## IrPd2 in P-3m1, Cu substituting for Ir, 1 in 9
PBE results
DOS within ~0.4 eV of E_F: 1.481 states/eV per atom

## monoclinic Fe3Ni5B4 in #6
PBE results
DOS within ~0.4 eV of E_F: 0.740 states/eV per atom
spin polarization near E_F: -33.91 %
max. atomic spin moment m_s: 2.017 μB
ΔE_mix vs. I4/mcm Ni2B and I4/mcm Fe2B: 50.84 meV/atom

## cubic Cu7Ni in #225
PBEsol results
DOS within ~0.4 eV of E_F: 0.367 states/eV per atom

## ZrSeTe, Bi at the Te position in a sheet, 14.3% Bi-doped, at an in-plane biaxial strain of -2%
PBE results
DOS within ~0.4 eV of E_F: 0.384 states/eV per atom

## YB2C2 in C2/m
PBE results
DOS within ~0.4 eV of E_F: 0.172 states/eV per atom

## zinc-blende Sn0.5Ge0.5
PBEsol results
DOS within ~0.4 eV of E_F: 0.067 states/eV per atom

## tetragonal BaRuNiAs2 in #119
r2SCAN results
DOS within ~0.4 eV of E_F: 0.724 states/eV per atom

## trigonal WHfSTe3 in #156, In at the Hf position, substitution level 1/4
optB88-vdW results
DOS within ~0.4 eV of E_F: 0.335 states/eV per atom

## rhombohedral TiNbC2 in #166
revTPSS results
DOS within ~0.4 eV of E_F: 0.316 states/eV per atom

## hexagonal TaMoSe4 in #187, neutral Mo-site vacancy, supercell size: 24 atoms
LDA results
DOS within ~0.4 eV of E_F: 0.688 states/eV per atom

## hexagonal IrCo3 in #187
RPBE results
DOS within ~0.4 eV of E_F: 1.121 states/eV per atom
spin polarization near E_F: -27.28 %
max. atomic spin moment m_s: 1.794 μB

## monoclinic HfTaNbN3 in #8
PBE results
DOS within ~0.4 eV of E_F: 0.321 states/eV per atom

## trigonal WSnS2Se2 in #156, neutral S-site vacancy (next to 3 W), supercell size: 24 atoms
revPBE results
DOS within ~0.4 eV of E_F: 0.342 states/eV per atom

## delta1-molybdenum mononitride
LDA results
DOS within ~0.4 eV of E_F: 0.521 states/eV per atom

## NbW in Cmmm, neutral O interstitial, 32-atom cell
r2SCAN results
DOS within ~0.4 eV of E_F: 0.574 states/eV per atom

## cubic ordered Ta0.25Nb0.75C in #221, neutral Nb-on-Ta antisite, supercell size: 32 atoms
PBEsol results
remark: doubtful: the k-mesh, or the interpolation on it, may be too coarse
DOS within ~0.4 eV of E_F: 0.352 states/eV per atom

## TaMoS2Te2 in P-6m2, neutral O interstitial, 24-atom cell
PBE results
remark: doubtful
DOS within ~0.4 eV of E_F: 0.306 states/eV per atom

## rhombohedral CuZnSe2 in #160
optB88-vdW results
DOS within ~0.4 eV of E_F: 0.525 states/eV per atom

## NbSi3C4 in P3m1, neutral Nb interstitial, 32-atom cell
PBE results
DOS within ~0.4 eV of E_F: 0.215 states/eV per atom

## orthorhombic NbWS3Te in #25
AM05 results
DOS within ~0.4 eV of E_F: 0.455 states/eV per atom

## cubic gold diantimonide in #205
PBE results
DOS within ~0.4 eV of E_F: 0.431 states/eV per atom

## trigonal Pt2S2SeTe in #156
r2SCAN results
DOS within ~0.4 eV of E_F: 0.216 states/eV per atom

## hexagonal LiPt2Sn in #194, Zn at the Li position, substitution level 1/8
SCAN results
DOS within ~0.4 eV of E_F: 0.411 states/eV per atom

## trigonal GeSi2C2Sn in #156, neutral Ge-site vacancy, supercell size: 24 atoms
PBE results
DOS within ~0.4 eV of E_F: 0.170 states/eV per atom

## KInSn in F-43m
PBEsol results
remark: doubtful
DOS within ~0.4 eV of E_F: 0.113 states/eV per atom

## rhombohedral LaNdH6 in #166, Sr at the Nd position, substitution level 1/4
LDA results
DOS within ~0.4 eV of E_F: 0.626 states/eV per atom
spin polarization near E_F: 94.34 %
net spin magnetization integrated over the cell: 8.952 μB
max. atomic spin moment m_s: 2.861 μB

## trigonal Sn2CGe in #156
PBEsol results
DOS within ~0.4 eV of E_F: 0.215 states/eV per atom

## tetragonal Ru2CoCuAl8 in #123, neutral N in an interstitial position, supercell size: 24 atoms
LDA results
DOS within ~0.4 eV of E_F: 0.343 states/eV per atom

## SrAl2Si2 in P-3m1, neutral Sr interstitial, 45-atom cell
r2SCAN results
DOS within ~0.4 eV of E_F: 0.136 states/eV per atom

## 2H-LaBr2 in P63/mmc, Sc substituting for La, 1 in 8
PBE+D3(BJ) results
remark: doubtful
DOS within ~0.4 eV of E_F: 0.851 states/eV per atom

## hexagonal InFeO3 in #194, neutral O-site vacancy (3-fold site), supercell size: 30 atoms
PBE results
DOS within ~0.4 eV of E_F: 0.515 states/eV per atom
spin polarization near E_F: -28.91 %
net spin magnetization integrated over the cell: 19.63 μB
max. atomic spin moment m_s: 3.254 μB

## SrCu2O3 in Cmmm
PBEsol results
DOS within ~0.4 eV of E_F: 0.301 states/eV per atom